Calculations on wurtzite LiBr with Meep, on r2SCAN+rVV10 with the gap of HSE06 yield a zone efficiency of a planar lens at 365 nm of 30.7 %. With an index that was given by hand, we obtain for wurtzite GaP [P6₃mc] (gap: HSE06, wavelength: 365, pitch: 164, height: 292) (remark: with an index that was given by hand) a zone efficiency of a planar lens at 365 nm of 18 % and a film extinction coefficient at 365 nm of 0.40. With Meep, on r2SCAN with the gap of HSE06, we obtain for high-temperature clinoenstatite (MgSiO₃) [C2/c] a zone efficiency of a planar lens at 365 nm of 23.7 %. Calculations on Bi1 Ga1 O6 Te1 [P312] with Meep, on r2SCAN with the gap of HSE06 yield a zone efficiency of a planar lens at 365 nm of 76.1 %. With Meep, on r2SCAN with the gap of HSE06, we obtain for Hf1 O3 Zn1 [R3̄c] a zone efficiency of a planar lens at 365 nm of 62.7 %. With Meep, on r2SCAN with the gap of HSE06, we obtain for Ge2 O7 Sc2 [P2₁/c] a zone efficiency of a planar lens at 365 nm of 45.5 %. Calculations on B1 N1 [P6₃/mmc] with Meep, on r2SCAN+rVV10 with the gap of HSE06 yield a zone efficiency of a planar lens at 365 nm of 49.9 %.